Calculated properties

hydroxylated α-cristobalite SiO$_2$(101) (single silanols, 4.9 OH/nm²), band of the Si-O stretch of OH bonded to Si (the lower in wavenumber of 2 such; one mode per cell) at the reacting site after the step O-Ru(EtCp)* + N2H4 → O-Ru(NHNH2)* + EtCpH (earlier: Ru(EtCp)(dmpd) binds at O-H and loses dmpd as Hdmpd; dmpd = 2,4-dimethylpentadienyl), cell area 1.6 nm² by PBEsol (remark: such values missed their lab check in r2SCAN+rVV10; the product may have lower forms) -> harm. freq. 903 cm⁻¹
OH-terminated monoclinic HfO$_2$(001) (7.6 bridging OH nm⁻²), band of the bend of OH bonded to two Hf (the 2nd highest in wavenumber of 4 such; one mode per cell) at the reacting site after the step O-H* + O-HfCl3* → (O)2HfCl2* + HCl (earlier: HfCl4 binds at O-H and loses Cl as HCl; one surface proton had also moved), cell area 1.1 nm² by PBEsol (remark: such values missed their lab check in r2SCAN+rVV10; the product may have lower forms) -> harm. freq. 868 cm⁻¹